First-principles data

Compound, Space group, Case, Theory, Remark, Conduction-band effective mass [m₀]
Mo4Se3S5, Cm, -3.6% biaxial strain in the (100) plane, r2SCAN+rVV10, doubtful, 0.48
orthorhombic Ga₂AlBP₄, No. 25, -, rVV10, -, 0.33